| formula | system | functional | remark | result |
|---|---|---|---|---|
| diamond cubic Si | Pd at a substitutional site, net spin moment: 0 μB for charge 0, 1 μB for charge -1 | HSE | the spin is unsure; the carrier changes its orbital on the way; such barriers missed their lab check, and real ones can be far lower | Marcus electron-capture barrier, q = 0 0.02 eV |
| isolated Ni⁰–Hg⁰ atom pair | lowest-energy state found, with respect to the isolated atoms | scalar-relativistic PBE0 | not checked against measurements | interaction energy at a separation of 0.35 Å 7892.3 eV; interaction energy at a separation of 0.4 Å 5374.5 eV; interaction energy at a separation of 0.45 Å 3789.9 eV; interaction energy at a separation of 0.5 Å 2732.1 eV; interaction energy at a separation of 0.6 Å 1446.8 eV; interaction energy at a separation of 0.7 Å 796.3 eV |
| isolated Ni⁰–Tl⁰ atom pair | lowest-energy state found, with respect to the isolated atoms | scalar-relativistic CCSD(T) | not checked against measurements | interaction energy at a separation of 0.8 Å 479.8 eV; interaction energy at a separation of 0.9 Å 295.3 eV |
| the gas-phase dissociative electron attachment e⁻ + ZrF4(NH3) → ZrF4⁻ + NH3 | - | PBE0-D3(BJ)//ωB97X-D3(BJ) | not checked against measurements | Eth (thermochemical, 0 K) 0.37 eV |
| Mo(110) slab with a p(2×1) array of O adatoms in threefold-coordinated hollows (½ monolayer) | C atom (in C2F3O2; bonded to 3 F and C) of reacted CF3COOH (split into C2F3O2 (on Mo) and H (on Mo)), surface coverage 0.89 nm⁻² | r²SCAN on r²SCAN+rVV10 geometries | other products may be lower | Bader charge on C in the ground state 1.92 e; Bader charge of C with the core hole (hole charge included) 0.88 e; extra electrons in the adsorbate's Bader volumes with the core hole relative to the ground state (overestimate of charge transfer) 0.57 |
| amorphous phase of InGaZnO4 (270 K/ps quench) | In atom (bonded to 5 O; 3.50 Å from the defect) at interstitial H (charge -1; as H on metal; nearest metals Ga at 1.8 Å, Zn at 1.8 Å, Zn at 2.0 Å, Ga at 2.7 Å and In at 3.5 Å) | HSE06 on r²SCAN geometries | such values missed their lab check, which had only other elements; a learned potential made the glass; usually not the lowest form at this charge | ¹¹⁵In quadrupolar coupling constant C_Q 162 MHz |
| O solute at the 52.2° asymmetric (3 -4 0)/(2 -11 10) boundary, Σ75, in FCC Ir | putative ground state, 1.8 solutes/nm² | r²SCAN + Landauer transport | this method missed its lab check on pure metals' clean boundaries; the solute changed the boundary's structure | solute contribution to the specific grain boundary resistance 0.066 fΩ m²; AR 0.653 fΩ m²; mean probability of electron backscattering into the (3 -4 0) grain for incidence from that grain 57.3 %; mean probability of electron backscattering into the (2 -11 10) grain for incidence from that grain 56.6 %; area-normalised Landauer conductance, G/A 0.8717 ×10¹⁵ S/m² |
| In-Ga-Zn oxide (amorphous, 2:1:3 metal atomic ratio) | Zn atom (bonded to 4 O; 3.96 Å from the defect) at interstitial H (charge +1; as a hydroxyl; nearest metals Zn at 2.3 Å, In at 2.3 Å, Zn at 2.4 Å, Ga at 2.7 Å and Zn at 3.0 Å) | r²SCAN | such values missed their lab check; a learned potential made the glass | ⁶⁷Zn NMR quadrupolar coupling parameter C_Q 15.4 MHz; ηQ 0.13 |
| amorphous Al2O3 with 7.2 OH per nm² | reaction O-H* + HfCl4 → O-HfCl3* + HCl, 1.11 nm² cell, gas at 10 Pa | transition-state theory on optB88-vdW//r²SCAN+rVV10 | r2SCAN+rVV10 missed its lab check on sticking probabilities; one patch of a glass that a learned potential made; other bonds change too; the saddle may be that of another motion; the slab has a lower form | log kb (base 10, backward reaction, s⁻¹) at 250 °C 12.7; log10 of the reactive sticking coefficient at 250 °C 0.0 |
| hydroxylated α-cristobalite SiO2(101) (single silanols, 4.9 OH/nm²) | O atom (in C2H6AlO; bonded to H and Al; accepting an H bond from O) of the adsorbed product of the step O-AlEt2* + H2O → O-AlEt(OH)* + C2H6 (earlier: AlEt3 monomer binds at O-H and loses Et as C2H6), surface coverage 0.61 nm⁻² | r²SCAN ΔSCF on r²SCAN+rVV10 geometries | its lab check passed, but had no case like this; the product may have lower forms | EB(O 1s) (adsorbate-free surface E_vac = 0, calibrated to one experimental line) 537.68 eV; O 1s BE shift from the substrate signal -0.29 eV; initial-state O 1s chemical shift referenced to the substrate signal -0.80 eV; O 1s final-state shift vs. the substrate line 0.51 eV |
| monoclinic ZrO2 (P21/c) alloyed with La and Nb at 6.25% and 6.25% of the metal sites, respectively | 0 GPa, Zr28La2Nb2O64 quasirandom supercell, single configuration | r²SCAN+rVV10 | - | effective CN of La 6.7; average bond distance of La to its bonded neighbors 2.357 Å; effective CN of Zr 6.7; average bond distance of Zr to its bonded neighbors 2.144 Å; effective CN of Nb 6.3; average bond distance of Nb to its bonded neighbors 2.044 Å |
| MoCl5 on unpassivated RuAl(110) | molecular adsorption, coverage 1.00 nm⁻² | vdW-DF2 | at best metastable, as a reacted form is lower in r2SCAN+rVV10 | shortest bond from adsorbate Mo to surface Al 2.70 Å |
| amorphous TiO2 with 4.1 OH/nm² | reaction [C5H7O2]* + Ru(tmm)(CO)3 → [C5H7O2]Ru(tmm)(CO)2* + CO (Ru(tmm)(CO)3 = tricarbonyl(trimethylenemethane)ruthenium) at a full inhibitor layer of acetylacetone (enol) (bound by Hacac + OH* → C5H7O2* + H2O; 2.0 per nm²), less one molecule per cell,, 1.46 nm² supercell | ωB97M-V//r²SCAN+rVV10 | not checked against measurements; one patch of a glass that a learned potential made | ΔEr for forming the adsorbed products from the non-interacting reactants 0.72 eV; reaction energy to the fully separated products, referenced to the separated reactants 0.93 eV |
| reaction Ni(tmeda)Cl2* + H* → Ni(tmeda)Cl* + HCl* on Ni/Si-terminated NiSi(111) | tmeda: tetramethylethylenediamine | r²SCAN+rVV10//rev-vdW-DF2 | the same calculation in rev-vdW-DF2 missed its lab check; only an estimate, as no saddle converged; further bonds break past the saddle | activation energy relative to the separately adsorbed reactants 1.49 eV |
| W(110) (clean surface) | surface W atom (bonded to H and 10 W, and to C and Al of the adsorbate; 0.2 Å above the adsorbate-free surface's top heavy atom) beside the adsorbed product of the step AlMe3 → AlMe2* + Me*, surface coverage 0.88 nm⁻² | r²SCAN ΔSCF on r²SCAN+rVV10 geometries | its lab check passed, but had no case like this; the product may have lower forms | binding energy Eb of the tungsten 4f7/2 level with respect to the Fermi energy after calibration to one experimental line 31.47 eV; W 4f7/2 BE shift from the substrate signal 0.08 eV; initial-state W 4f7/2 chemical shift referenced to the substrate signal 0.24 eV; W 4f7/2 final-state shift vs. the substrate line -0.16 eV |
| bilayer of H-MoSTe (S-Mo-Te from the bottom) on WSe2 in AbA BcB stacking | stacking sequence read from the bottom up, capital letters denote anions, lattice-matched by strain | r²SCAN+rVV10 | not checked against measurements | valence-band maximum (VBM) at Γ vs. vacuum above the slab -3.820 eV; fraction of the VBM probability density in layer 1 from the bottom 61 %; fraction of the VBM probability density in layer 2 from the bottom 39 %; conduction band minimum at K relative to the top vacuum level -3.330 eV; contribution of layer 1 from the bottom to the conduction band minimum 0.00 %; contribution of layer 2 from the bottom to the conduction band minimum 100 % |